{"formula": "NaScRuH6", "sg": "F-43m", "xc": "GGA-PBEsol", "reciprocal of the direction-averaged inverse hole effective mass [m_0]": 5.342, "shear modulus (VRH average) [GPa]": 52.47, "Young's modulus (Voigt–Reuss–Hill average) [GPa]": 128.7, "single-crystal elastic constant C11 [GPa]": 152.5, "single-crystal elastic constant C12 [GPa]": 41.12}
{"formula": "Mg2Zn3SeSTe3", "sg": "C2221, #20", "xc": "r²SCAN", "reciprocal of the direction-averaged inverse hole effective mass [m_0]": 0.375}
{"formula": "magnesium orthostannate (Mg2SnO4)", "sg": "I-42d, #122", "xc": "r²SCAN", "remark": "doubtful", "reciprocal of the direction-averaged inverse hole effective mass [m_0]": 2.978}
{"formula": "CoAlCl6", "sg": "C2/c, #15", "xc": "r²SCAN+rVV10", "remark": "doubtful", "reciprocal of the direction-averaged inverse hole effective mass [m_0]": 4.394}
{"formula": "Li2BeSiTe4", "sg": "P1, #1", "case": "biaxially strained by +3% in the (001) plane", "xc": "HSE", "remark": "doubtful", "reciprocal of the direction-averaged inverse hole effective mass [m_0]": 0.619}
{"formula": "zinc metasilicate (ZnSiO3)", "sg": "R32, #155", "case": "biaxially strained by -0.5% in the (0001) plane", "xc": "GGA-PBEsol", "remark": "doubtful", "reciprocal of the direction-averaged inverse hole effective mass [m_0]": 1.272}
{"formula": "rock-salt BaO", "sg": "Fm-3m", "case": "+3% shear strain between [001] and [110]", "xc": "GGA-PBEsol", "remark": "doubtful", "reciprocal of the direction-averaged inverse hole effective mass [m_0]": 0.980}
{"formula": "BaBiAsO6", "sg": "P312, #149", "xc": "HSE", "remark": "doubtful", "reciprocal of the direction-averaged inverse hole effective mass [m_0]": 7.667}
{"formula": "RbKCdTe", "sg": "F-43m", "xc": "MGGAC", "reciprocal of the direction-averaged inverse hole effective mass [m_0]": 0.420}
{"formula": "C18H12P4", "sg": "P-1", "case": "at 3 GPa", "xc": "HLE17", "reciprocal of the direction-averaged inverse hole effective mass [m_0]": 0.775}
{"formula": "Al3N2P", "sg": "Cmc21, #36", "xc": "mBJ", "remark": "doubtful", "reciprocal of the direction-averaged inverse hole effective mass [m_0]": 2.041}
{"formula": "SrAgTeCl", "sg": "P4/nmm, #129", "xc": "WC", "reciprocal of the direction-averaged inverse hole effective mass [m_0]": 0.465}